First-principles data

At the EAM (force field) level, TiTa2Mo6 (P-31m) shows a volume per atom of 16.3 Å³ per atom.